Relaxed structures from a DFT study of HNMe2 adsorbed on bare Ru(10-10)

They can include metastable forms and reference structures, such as a clean host or a free molecule. Learned potentials proposed many of the starting structures, and made any amorphous part.

A slab (C2H7NRu64), relaxed in r2SCAN+rVV10 with the first 32 atoms held:
74
Lattice="10.788 0 0 -5.394 8.5036 0 0 0 29" pbc="T T F"
Ru 0 1.063 5
Ru 2.697 1.063 5
Ru 5.394 1.063 5
Ru 8.091 1.063 5
Ru -2.697 5.315 5
Ru 0 5.315 5
Ru 2.697 5.315 5
Ru 5.394 5.315 5
Ru -1.349 3.189 5.779
Ru 1.349 3.189 5.779
Ru 4.045 3.189 5.779
Ru 6.743 3.189 5.779
Ru -4.045 7.441 5.779
Ru -1.349 7.441 5.779
Ru 1.349 7.441 5.779
Ru 4.045 7.441 5.779
Ru 1.349 1.063 7.336
Ru 4.045 1.063 7.336
Ru 6.743 1.063 7.336
Ru 9.44 1.063 7.336
Ru -1.349 5.315 7.336
Ru 1.349 5.315 7.336
Ru 4.045 5.315 7.336
Ru 6.743 5.315 7.336
Ru 0 3.189 8.114
Ru 2.697 3.189 8.114
Ru 5.394 3.189 8.114
Ru 8.091 3.189 8.114
Ru -2.697 7.441 8.114
Ru 0 7.441 8.114
Ru 2.697 7.441 8.114
Ru 5.394 7.441 8.114
Ru 0 1.057 9.704
Ru 2.697 1.063 9.706
Ru 5.394 1.062 9.705
Ru 8.091 1.063 9.706
Ru -2.697 5.313 9.706
Ru 0 5.319 9.703
Ru 2.697 5.313 9.706
Ru 5.394 5.32 9.703
Ru -1.346 3.19 10.466
Ru 1.346 3.19 10.466
Ru 4.049 3.19 10.467
Ru 6.739 3.19 10.467
Ru -4.044 7.441 10.471
Ru -1.354 7.442 10.483
Ru 1.354 7.442 10.483
Ru 4.044 7.441 10.471
Ru 1.35 1.069 12.012
Ru 4.049 1.071 12.021
Ru 6.739 1.071 12.021
Ru 9.438 1.07 12.011
Ru -1.344 5.307 12.019
Ru 1.344 5.307 12.019
Ru 4.047 5.314 12.014
Ru 6.741 5.315 12.014
Ru 0 3.183 12.689
Ru 2.696 3.188 12.688
Ru 5.394 3.195 12.69
Ru 8.092 3.188 12.688
Ru -2.676 7.436 12.683
Ru -0.001 7.442 12.688
Ru 2.677 7.436 12.683
Ru 5.393 7.439 12.729
H -0.004 0.268 14.921
N 5.379 7.752 14.89
H -3.318 7.717 15.127
H 3.283 7.767 15.089
H 4.067 6.198 15.413
H 6.646 6.169 15.435
C 4.151 7.276 15.549
C -4.205 7.248 15.571
H -4.229 7.488 16.641
H 4.159 7.517 16.619

A slab (C2H7NRu64), relaxed in r2SCAN+rVV10 with the first 32 atoms held:
74
Lattice="10.788 0 0 -5.394 8.5036 0 0 0 29" pbc="T T F"
Ru 0 1.063 5
Ru 2.697 1.063 5
Ru 5.394 1.063 5
Ru 8.091 1.063 5
Ru -2.697 5.315 5
Ru 0 5.315 5
Ru 2.697 5.315 5
Ru 5.394 5.315 5
Ru -1.349 3.189 5.779
Ru 1.349 3.189 5.779
Ru 4.045 3.189 5.779
Ru 6.743 3.189 5.779
Ru -4.045 7.441 5.779
Ru -1.349 7.441 5.779
Ru 1.349 7.441 5.779
Ru 4.045 7.441 5.779
Ru 1.349 1.063 7.336
Ru 4.045 1.063 7.336
Ru 6.743 1.063 7.336
Ru 9.44 1.063 7.336
Ru -1.349 5.315 7.336
Ru 1.349 5.315 7.336
Ru 4.045 5.315 7.336
Ru 6.743 5.315 7.336
Ru 0 3.189 8.114
Ru 2.697 3.189 8.114
Ru 5.394 3.189 8.114
Ru 8.091 3.189 8.114
Ru -2.697 7.441 8.114
Ru 0 7.441 8.114
Ru 2.697 7.441 8.114
Ru 5.394 7.441 8.114
Ru 0 1.057 9.704
Ru 2.697 1.063 9.706
Ru 5.394 1.062 9.705
Ru 8.092 1.063 9.706
Ru -2.697 5.313 9.706
Ru 0 5.318 9.703
Ru 2.698 5.313 9.706
Ru 5.394 5.32 9.703
Ru -1.346 3.189 10.466
Ru 1.346 3.19 10.466
Ru 4.049 3.19 10.467
Ru 6.739 3.189 10.467
Ru -4.043 7.441 10.472
Ru -1.354 7.441 10.484
Ru 1.354 7.441 10.482
Ru 4.044 7.441 10.471
Ru 1.349 1.07 12.011
Ru 4.05 1.071 12.02
Ru 6.74 1.071 12.021
Ru 9.438 1.068 12.013
Ru -1.344 5.307 12.019
Ru 1.345 5.307 12.019
Ru 4.047 5.315 12.014
Ru 6.741 5.312 12.014
Ru 0 3.183 12.689
Ru 2.696 3.188 12.688
Ru 5.394 3.195 12.69
Ru 8.092 3.188 12.688
Ru -2.677 7.437 12.683
Ru 0.004 7.442 12.688
Ru 2.677 7.435 12.683
Ru 5.397 7.438 12.729
H -0.027 0.23 14.944
N 5.439 7.718 14.895
H -3.252 7.854 15.04
H 3.361 7.549 15.183
H 4.284 6.052 15.437
H -3.938 6.237 15.369
C -4.079 7.308 15.516
C 4.286 7.13 15.596
H -4.07 7.539 16.588
H 4.325 7.349 16.67

A slab (C2H7NRu64), relaxed in r2SCAN+rVV10 with the first 32 atoms held:
74
Lattice="10.788 0 0 -5.394 8.5036 0 0 0 29" pbc="T T F"
Ru 0 1.063 5
Ru 2.697 1.063 5
Ru 5.394 1.063 5
Ru 8.091 1.063 5
Ru -2.697 5.315 5
Ru 0 5.315 5
Ru 2.697 5.315 5
Ru 5.394 5.315 5
Ru -1.349 3.189 5.779
Ru 1.349 3.189 5.779
Ru 4.045 3.189 5.779
Ru 6.743 3.189 5.779
Ru -4.045 7.441 5.779
Ru -1.349 7.441 5.779
Ru 1.349 7.441 5.779
Ru 4.045 7.441 5.779
Ru 1.349 1.063 7.336
Ru 4.045 1.063 7.336
Ru 6.743 1.063 7.336
Ru 9.44 1.063 7.336
Ru -1.349 5.315 7.336
Ru 1.349 5.315 7.336
Ru 4.045 5.315 7.336
Ru 6.743 5.315 7.336
Ru 0 3.189 8.114
Ru 2.697 3.189 8.114
Ru 5.394 3.189 8.114
Ru 8.091 3.189 8.114
Ru -2.697 7.441 8.114
Ru 0 7.441 8.114
Ru 2.697 7.441 8.114
Ru 5.394 7.441 8.114
Ru 0 1.058 9.703
Ru 2.697 1.065 9.706
Ru 5.394 1.06 9.703
Ru 8.092 1.065 9.706
Ru -2.697 5.315 9.706
Ru 0 5.316 9.705
Ru 2.698 5.315 9.706
Ru 5.394 5.321 9.704
Ru -1.345 3.188 10.467
Ru 1.345 3.188 10.467
Ru 4.048 3.188 10.466
Ru 6.74 3.188 10.466
Ru -4.044 7.44 10.471
Ru -1.354 7.44 10.483
Ru 1.354 7.44 10.483
Ru 4.044 7.44 10.471
Ru 1.347 1.064 12.014
Ru 4.05 1.071 12.019
Ru 6.738 1.071 12.019
Ru 9.441 1.063 12.014
Ru -1.345 5.307 12.021
Ru 1.345 5.307 12.021
Ru 4.043 5.309 12.011
Ru 6.744 5.308 12.011
Ru 0 3.183 12.691
Ru 2.698 3.19 12.688
Ru 5.394 3.196 12.689
Ru 8.09 3.19 12.688
Ru -2.677 7.445 12.683
Ru 0.001 7.439 12.688
Ru 2.677 7.446 12.683
Ru 5.395 7.443 12.729
H 5.382 6.108 14.92
N 5.404 7.127 14.889
H -3.288 7.089 15.089
H 3.313 7.184 15.128
H 1.339 0.162 15.416
H 9.548 0.22 15.433
C -4.151 7.588 15.549
C 4.206 7.644 15.571
H -4.161 7.345 16.619
H 4.227 7.404 16.641

A slab (C2H7NRu64), relaxed in r2SCAN+rVV10 with the first 32 atoms held:
74
Lattice="10.788 0 0 -5.394 8.5036 0 0 0 29" pbc="T T F"
Ru 0 1.063 5
Ru 2.697 1.063 5
Ru 5.394 1.063 5
Ru 8.091 1.063 5
Ru -2.697 5.315 5
Ru 0 5.315 5
Ru 2.697 5.315 5
Ru 5.394 5.315 5
Ru -1.349 3.189 5.779
Ru 1.349 3.189 5.779
Ru 4.045 3.189 5.779
Ru 6.743 3.189 5.779
Ru -4.045 7.441 5.779
Ru -1.349 7.441 5.779
Ru 1.349 7.441 5.779
Ru 4.045 7.441 5.779
Ru 1.349 1.063 7.336
Ru 4.045 1.063 7.336
Ru 6.743 1.063 7.336
Ru 9.44 1.063 7.336
Ru -1.349 5.315 7.336
Ru 1.349 5.315 7.336
Ru 4.045 5.315 7.336
Ru 6.743 5.315 7.336
Ru 0 3.189 8.114
Ru 2.697 3.189 8.114
Ru 5.394 3.189 8.114
Ru 8.091 3.189 8.114
Ru -2.697 7.441 8.114
Ru 0 7.441 8.114
Ru 2.697 7.441 8.114
Ru 5.394 7.441 8.114
Ru 0 1.058 9.703
Ru 2.696 1.065 9.706
Ru 5.394 1.06 9.703
Ru 8.091 1.065 9.706
Ru -2.698 5.315 9.706
Ru 0 5.316 9.705
Ru 2.697 5.315 9.706
Ru 5.394 5.321 9.704
Ru -1.345 3.188 10.467
Ru 1.345 3.188 10.467
Ru 4.048 3.188 10.466
Ru 6.74 3.188 10.466
Ru -4.044 7.44 10.471
Ru -1.354 7.44 10.482
Ru 1.354 7.44 10.484
Ru 4.044 7.44 10.471
Ru 1.347 1.062 12.014
Ru 4.049 1.071 12.019
Ru 6.738 1.071 12.019
Ru 9.441 1.064 12.014
Ru -1.345 5.307 12.021
Ru 1.344 5.306 12.021
Ru 4.044 5.307 12.01
Ru 6.744 5.309 12.012
Ru 0 3.183 12.691
Ru 2.698 3.19 12.688
Ru 5.394 3.195 12.689
Ru 8.09 3.19 12.688
Ru -2.677 7.446 12.683
Ru -0.003 7.439 12.688
Ru 2.677 7.445 12.683
Ru 5.392 7.443 12.73
H 5.407 6.106 14.918
N 5.361 7.124 14.889
H 3.264 7.037 15.056
H -3.342 7.231 15.159
H 9.385 0.126 15.403
H 1.171 0.245 15.453
C 4.109 7.554 15.532
C -4.251 7.668 15.589
H 4.107 7.305 16.6
H -4.284 7.427 16.659

A slab (C2H7NRu64), relaxed in rev-vdW-DF2 with the first 32 atoms held:
74
Lattice="10.8452 0 0 -5.4226 8.5487 0 0 0 29.1537" pbc="T T F"
Ru 0 1.069 5.027
Ru 2.711 1.069 5.027
Ru 5.423 1.069 5.027
Ru 8.134 1.069 5.027
Ru -2.711 5.343 5.027
Ru 0 5.343 5.027
Ru 2.711 5.343 5.027
Ru 5.423 5.343 5.027
Ru -1.356 3.206 5.81
Ru 1.356 3.206 5.81
Ru 4.066 3.206 5.81
Ru 6.779 3.206 5.81
Ru -4.066 7.48 5.81
Ru -1.356 7.48 5.81
Ru 1.356 7.48 5.81
Ru 4.066 7.48 5.81
Ru 1.356 1.069 7.375
Ru 4.066 1.069 7.375
Ru 6.779 1.069 7.375
Ru 9.49 1.069 7.375
Ru -1.356 5.343 7.375
Ru 1.356 5.343 7.375
Ru 4.066 5.343 7.375
Ru 6.779 5.343 7.375
Ru 0 3.206 8.157
Ru 2.711 3.206 8.157
Ru 5.423 3.206 8.157
Ru 8.134 3.206 8.157
Ru -2.711 7.48 8.157
Ru 0 7.48 8.157
Ru 2.711 7.48 8.157
Ru 5.423 7.48 8.157
Ru 0 5.346 9.749
Ru 5.423 5.348 9.75
Ru 0 1.063 9.75
Ru 2.711 1.069 9.752
Ru 5.423 1.067 9.751
Ru 8.134 1.069 9.752
Ru -2.712 5.341 9.752
Ru 2.712 5.341 9.752
Ru -1.354 3.207 10.516
Ru 1.354 3.207 10.516
Ru 4.07 3.207 10.518
Ru 6.775 3.207 10.517
Ru -4.067 7.481 10.523
Ru -1.362 7.481 10.531
Ru 1.362 7.481 10.531
Ru 4.067 7.481 10.523
Ru 1.358 1.075 12.071
Ru 4.071 1.077 12.079
Ru 6.774 1.077 12.079
Ru 9.488 1.075 12.071
Ru -1.351 5.335 12.078
Ru 1.351 5.335 12.078
Ru 4.068 5.343 12.074
Ru 6.778 5.344 12.074
Ru -2.688 7.477 12.745
Ru 2.688 7.477 12.746
Ru 0 3.199 12.756
Ru 2.71 3.205 12.755
Ru 5.423 3.212 12.757
Ru 8.135 3.205 12.755
Ru 0 7.481 12.751
Ru 5.423 7.477 12.799
H 0.012 0.298 14.976
N 5.421 7.817 14.969
H -3.32 7.779 15.193
H 3.315 7.837 15.178
H 4.106 6.269 15.548
H 6.689 6.233 15.553
C -4.213 7.324 15.659
C 4.192 7.359 15.651
H -4.231 7.596 16.73
H 4.207 7.633 16.721

A slab (C2H7NRu64), relaxed in vdW-DF2 with the first 32 atoms held:
74
Lattice="11.1785 0 0 -5.5893 8.8114 0 0 0 30.0498" pbc="T T F"
Ru 0 1.101 5.181
Ru 2.795 1.101 5.181
Ru 5.589 1.101 5.181
Ru 8.384 1.101 5.181
Ru -2.795 5.507 5.181
Ru 0 5.507 5.181
Ru 2.795 5.507 5.181
Ru 5.589 5.507 5.181
Ru -1.398 3.304 5.988
Ru 1.398 3.304 5.988
Ru 4.191 3.304 5.988
Ru 6.987 3.304 5.988
Ru -4.191 7.71 5.988
Ru -1.398 7.71 5.988
Ru 1.398 7.71 5.988
Ru 4.191 7.71 5.988
Ru 1.398 1.101 7.602
Ru 4.191 1.101 7.602
Ru 6.987 1.101 7.602
Ru 9.782 1.101 7.602
Ru -1.398 5.507 7.602
Ru 1.398 5.507 7.602
Ru 4.191 5.507 7.602
Ru 6.987 5.507 7.602
Ru 0 3.304 8.408
Ru 2.795 3.304 8.408
Ru 5.589 3.304 8.408
Ru 8.384 3.304 8.408
Ru -2.795 7.71 8.408
Ru 0 7.71 8.408
Ru 2.795 7.71 8.408
Ru 5.589 7.71 8.408
Ru 0 5.51 10.049
Ru 0 1.095 10.053
Ru 2.793 1.101 10.053
Ru 5.589 1.1 10.05
Ru 8.386 1.101 10.053
Ru -2.796 5.506 10.054
Ru 2.796 5.506 10.053
Ru 5.589 5.513 10.052
Ru -1.395 3.304 10.838
Ru 1.395 3.305 10.838
Ru 4.195 3.306 10.838
Ru 6.984 3.306 10.838
Ru -1.405 7.711 10.849
Ru 1.405 7.711 10.849
Ru -4.195 7.71 10.851
Ru 4.195 7.71 10.851
Ru 1.399 1.106 12.454
Ru 4.198 1.112 12.458
Ru 6.981 1.112 12.458
Ru 9.779 1.106 12.454
Ru -1.391 5.497 12.457
Ru 1.391 5.498 12.457
Ru 4.192 5.507 12.455
Ru 6.986 5.507 12.456
Ru 0 3.297 13.147
Ru 2.794 3.304 13.145
Ru 5.589 3.31 13.148
Ru 8.384 3.304 13.145
Ru -2.762 7.708 13.129
Ru 0.001 7.711 13.137
Ru 2.762 7.707 13.129
Ru 5.59 7.707 13.211
N 5.587 7.942 15.509
H -0.056 0.149 15.572
H -3.48 8.014 15.741
H 3.482 7.805 15.77
H 4.371 6.295 16.057
H 6.962 6.43 16.066
C 4.387 7.374 16.204
C -4.333 7.505 16.194
H 4.414 7.6 17.276
H -4.368 7.747 17.263
